DFT results

MgSn3Br8 (C222); r²SCAN+rVV10; average QTAIM charge of Mg 1.71 e; average QTAIM charge of Sn 1.19 e; average QTAIM charge of Br -0.66 e